DFT results

r²SCAN predicts that aluminum-site zinc in CaGa3Al in I4mm (1 out of 9) has a lattice parameter a of 4.322 Å, a unit-cell edge length c of 10.74 Å, a ⟨d⟩ from the doped site to its 5 NNs of 2.529 Å and a volume change per atom of -0.607 %.

r²SCAN gives aluminum-site cadmium (next to 4 As) in ordered AlP0.25As0.75 in P-4m2 (1 out of 16) a lattice parameter a of 3.975 Å, a unit-cell edge length c of 11.41 Å, a ⟨d⟩ from the doped site to its 4 NNs of 2.614 Å and a volume change per atom of 1.175 %.

r²SCAN gives Nb2Ti3C5 in R-3m a lattice parameter a of 3.110 Å and a unit-cell edge length c of 37.96 Å.

GGA-PBEsol gives scandium niobate in I41/a a lattice parameter a of 4.980 Å, a unit-cell edge length c of 10.41 Å, a density of 5.195 g/cm^3, an average nearest-neighbour interatomic distance of 1.930 Å and a mean Nb–neighbor distance (4 nearest neighbors) of 1.886 Å.

r²SCAN predicts that IrIn6 in P4/mmm has a lattice parameter a of 4.585 Å and a unit-cell edge length c of 8.024 Å.

r²SCAN gives V2MoFe in Fm-3m a lattice parameter a of 5.902 Å, a density of 8.196 g/cm^3, an average nearest-neighbour interatomic distance of 2.556 Å and a minimum interatomic distance of 2.556 Å.

r²SCAN predicts that iron-site cobalt in D019 Fe3Ga in P63/mmc (1 out of 18) has a lattice parameter a of 5.159 Å, a unit-cell edge length c of 4.223 Å, a ⟨d⟩ from the doped site to its 12 NNs of 2.567 Å and a volume change per atom of -0.203 %.

r²SCAN predicts that titanium-site hafnium (site 2 of 2) in Ti3NiS6 in P-31c (1 out of 12) has a lattice parameter a of 5.911 Å, a unit-cell edge length c of 11.31 Å, a ⟨d⟩ from the doped site to its 6 NNs of 2.505 Å and a volume change per atom of 1.192 %.